DFT results

With GGA-PBEsol, we obtain for Zr_Ta in TaCoSi in F4̄3m (1 out of 8) a substitution energy of 0.2 eV.

With MS-PBEl, we obtain for Sb substituting for Te in Sc2Se2Te in Immm (1 in 9) (remark: doubtful: it includes the strain energy of another functional's geometry) a substitution energy of 1.8 eV.

With MS-PBEl, we obtain for Au_Co in L12 VCo₃ (1 out of 24) (remark: doubtful: it includes the strain energy of another functional's geometry) a substitution energy of 0.9 eV.

With SevenNet-0+D3(BJ) (machine-learned potential), we obtain for Bi_Ca (12-fold site) in Ca₂AsH in Cmcm (1 out of 16) a substitution energy of 2.0 eV.

Calculations on Al_Nb in HfNbTe₄ in P3̄m1 (1 out of 4) with r2SCAN+D3(BJ) yield a substitution energy of 0.6 eV.

With r²SCAN, we obtain for Cu_Ni (9-fold site) in Mg₃TiNi₄ in P4/mmm (1 out of 16) a substitution energy of 0.5 eV.

Calculations on In substituting for Si in HfNi2Si2 in I4/mmm (1 in 10) with BEEF-vdW yield a substitution energy of 2.7 eV.

Calculations on Ga_Pt in SrPtZn in Pnma (1 out of 8) with GGA-PBEsol yield a substitution energy of 1.3 eV.

Calculations on Li_Sb in rhombohedral Sb₂Te₃ (1 out of 14) with HSE06+D3(BJ) yield a substitution energy of -1.2 eV.

Calculations on Ga substituting for Ge (site 8 of 9) in Ge9C in R3m (1 in 36) with GGA-PBEsol yield a substitution energy of 0.2 eV.

With HSE06, we obtain for Se_Te in Y₄C₂Te in P2₁/m (1 out of 4) a substitution energy of -0.7 eV.

With r2SCAN+rVV10, we obtain for K_La (site 1 of 2) in cubic La₂O₃ in Ia3̄ (1 out of 16) a substitution energy of 9.2 eV.

Calculations on Ag_Zn in orthorhombic ZnSiN₂ in Pna2₁ (1 out of 8) with r2SCAN+D4 yield a substitution energy of 3.8 eV.

Calculations on Ge_C in Ti₄InSiC₂ in P6̄m2 (1 out of 8) with SCAN+rVV10 (remark: doubtful: it includes the strain energy of another functional's geometry) yield a substitution energy of 3.7 eV.

With AM05, we obtain for Pb_In (site 1 of 2) in Pd₁₂In₃Sn in P4/mmm (1 out of 6) (remark: doubtful: it includes the strain energy of another functional's geometry) a substitution energy of 0.5 eV.

With r²SCAN, we obtain for Zr_Mn in D019 Mn₃Ga in P6₃/mmc (1 out of 18) (remark: not the ground state) a substitution energy of 1.1 eV.

With r²SCAN, we obtain for Sn substituting for Mg (site 1 of 3) in Ca6Mg5Al in C2/m (1 in 10) (remark: doubtful: it includes the strain energy of another functional's geometry) a substitution energy of -1.4 eV.

With rVV10, we obtain for Y substituting for Hf in HfS3 in P21/m (1 in 8) (remark: doubtful) a substitution energy of 0.2 eV.

With r2SCAN+D3(BJ), we obtain for Sn substituting for Zr (next to 6 Te) in Zr3Se2Te4 in P-3m1 (1 in 12) a substitution energy of 3.4 eV.

With PET-OMAD-S (machine-learned potential), we obtain for Hf_Nb in Ti₃Nb₂Ru₅ in P1̄ (1 out of 6) a substitution energy of -1.1 eV.

Calculations on Sb substituting for S in AgCuHgSiS4 in I-4 (1 in 16) with HSE06 (remark: doubtful: it includes the strain energy of another functional's geometry) yield a substitution energy of 2.0 eV.

Calculations on Sb_Ge in Ge₂As₂Te₅ in P3̄m1 (1 out of 8) with HSE06 (remark: doubtful: it includes the strain energy of another functional's geometry) yield a substitution energy of 0.5 eV.

With GGA-PBEsol, we obtain for Ir substituting for Co (next to 5 Si and 3 V) in VCo2Si3 in R3m (1 in 8) a substitution energy of 0.3 eV.

With PET-OMat-S (machine-learned potential), we obtain for Sr_Y in YB₄ in P4/mbm (1 out of 8) a substitution energy of 1.5 eV.